DFT results

r2SCAN gives the (010) surface of orthorhombic B2Mo2Ni (spin-paired calculation) a work function of 5.14 eV.

r2SCAN+rVV10 gives the (0001) surface of Te8Zr5 [R-3m, No. 166] a work function of 3.85 eV.

r2SCAN+rVV10 predicts that the (0001) surface of SnTe2 [P-3m1, No. 164] has a work function of 5.18 eV.

r2SCAN gives the (30-32) surface of PdScZn [P-62m, No. 189] a work function of 3.71 eV.

r2SCAN gives the (21-30) surface of KMo3Se3 [P63/m, No. 176] a work function of 3.74 eV.

PBEsol predicts that the (321) surface of A15 Nb3Pt has a work function of 4.04 eV.

r2SCAN+rVV10 gives the (102) surface of B4HfNb [Immm, No. 71] a work function of 4.09 eV.

r2SCAN gives the (201) surface of Cu2MgY2 [P4/mbm, No. 127] a work function of 3.42 eV.

r2SCAN predicts that the (110) surface of GaNi4Pt4 [I4/mmm, No. 139] has a work function of 5.23 eV.

r2SCAN gives the (110) surface of Pt2Ta [Cmcm, No. 63] a work function of 4.11 eV.

r2SCAN predicts that the (110) surface of IrO6Sc2 [P42/mnm, No. 136] has a work function of 6.49 eV.

r2SCAN gives the (121) surface of Ge4Hf2Ti3 [Pnma, No. 62] a work function of 4.36 eV.

r2SCAN predicts that the (111) surface of B2 AgY has a work function of 3.00 eV.

r2SCAN predicts that the (101) surface of gamma-ZrH [P42/mmc] has a work function of 3.91 eV.

r2SCAN gives the (010) surface of AgPSe [Pnma] a work function of 5.18 eV.

r2SCAN gives the (102) surface of CaIn5Pd [P4/mmm, No. 123] a work function of 3.91 eV.

r2SCAN gives the (21-30) surface of ErPt5 [P6/mmm, No. 191] a work function of 4.47 eV.

r2SCAN gives the (10-13) surface of GaRhTa [P63/mmc, No. 194] a work function of 4.40 eV.

PBEsol gives the (001) surface of perovskite CaNbO3 a work function of 3.08 eV.

r2SCAN gives the (131) surface of Ge6Y5 [Cmmm, No. 65] a work function of 3.80 eV.

PBEsol predicts that the (001) surface of AlRe2 [I4/mmm, No. 139] has a work function of 4.15 eV.

r2SCAN gives the (150) surface of BiGeLa [Cmcm, No. 63] a work function of 3.69 eV.

r2SCAN gives the (110) surface of CoBe3 [I4/mmm] a work function of 4.92 eV.

r2SCAN predicts that the (210) surface of LaPt2Zn9 [I41/amd] has a work function of 3.99 eV.

r2SCAN predicts that the (111) surface of Nb2Si [I4/mcm, No. 140] has a work function of 4.02 eV.

r2SCAN gives the (100) surface of CoPZr2 [P21/m, No. 11] a work function of 3.93 eV.

r2SCAN predicts that the (10-10) surface of MgZn2-type Re2Y has a work function of 3.14 eV.

r2SCAN gives the (111) surface of Mn2Pt9Ta [P4/mmm, No. 123] a work function of 4.79 eV.

r2SCAN gives the (332) surface of PdTl2 [I4/mcm, No. 140] a work function of 3.80 eV.

r2SCAN gives the (311) surface of GeNiPt2 [Fmmm, No. 69] (spin-paired calculation) a work function of 5.06 eV.

r2SCAN predicts that the (118) surface of AgCd3Sc4 [P4/mmm, No. 123] has a work function of 3.58 eV.

PBEsol gives the (110) surface of A15 Mo3Sn [Pm-3n] a work function of 4.53 eV.